Simulation summary

- Y2Sc2Ag3Hg5 in P1, triclinic: PET-OMat-S (machine-learned potential) (remark: doubtful: the cell and its end members may not have kept one structure) mixing enthalpy with respect to C2/m YScAg4 and C2/m YScHg4 0.595 meV atom⁻¹
- Y2Sc2Ag7Hg in P1, triclinic: r²SCAN (remark: doubtful: it includes the strain energy of another functional's geometry) mixing enthalpy with respect to C2/m YScAg4 and C2/m YScHg4 -14.65 meV atom⁻¹